Simulation summary

With DFT-PBEsol, we obtain for orthorhombic Cd3Zn2Se4Te (space group Imm2) (remark: doubtful: the gap is so narrow that the bands may be inverted) an orientationally averaged effective hole mass (harmonic average) of 0.488 m₀. With DFT-PBEsol, we obtain for tetragonal intermetallic FePt2Hg (space group P4/mmm) (lattice parameters set to FePt2Zn values) a magnetic moment of 0.84 μ_B/atom.